TaAu (Cmme), P = 20 GPa by MACE-MPA-0 (machine-learned potential) (remark: doubtful: it relaxed to a cell whose proportions differ from the given one's by over 8%; without LO-TO splitting) -> top optical phonon 171 cm-1
KLiCdO2 (C2/m) by HSE06 -> calculated smallest direct gap 2.659 eV
Hf2AlN (R-3m) by HSE06 (remark: without LO-TO splitting) -> top optical phonon 546 cm-1
P2Se3 (P-3m1) by r²SCAN+rVV10 (remark: doubtful: the gap is so narrow that the bands may be inverted) -> hole mass (harmonic mean over directions) 0.330 m_e
CdHgZn2Te2Se2 (P2) by r²SCAN -> volume 29 Å³/atom
BaHfSe3 (R-3c) by SOGGA11-X -> calculated band gap 3.0 eV
Cs3RbNa2Sb2 (P3m1) by SG4 -> elastic constant C33 15.54 GPa, elastic constant C44 7.81 GPa, Poisson's ratio (Hill average) 0.232, longitudinal speed of sound in a polycrystal 2.438 km/s, transverse speed of sound in a polycrystal 1.441 km/s, elastic Debye temperature 135.2 K
BaPt3Si2 (P6/mmm) by PET-OMat-S (machine-learned potential) (remark: without LO-TO splitting) -> top optical phonon 307 cm-1
Mg3BN3 (P4/mmm), (001) in-plane biaxial strain of +1.5% by PBEsol (remark: doubtful: the gap is so narrow that the bands may be crossed or inverted) -> calculated band gap 0.0 eV
Mg2CdZnTeSe3 (Pmm2) by HSE06 -> calculated band gap 2.3 eV
Cd2I3Cl3 (C2) by PBEsol (remark: doubtful) -> volume 42 Å³/atom
Sr2SnF8 (C2/m) by r²SCAN -> lowest optical phonon at the zone centre (negative if imaginary) 92.15 cm⁻¹